First-principles data

Task: estimate the DFT-LDA result for CsKBaMnBr6 (space group P3m1, trigonal) (remark: doubtful: it includes the strain energy of another functional's geometry).
Answer: enthalpy of mixing ΔH_mix from the P-3m1 end members Cs2BaMnBr6 and K2BaMnBr6 0.911 meV/atom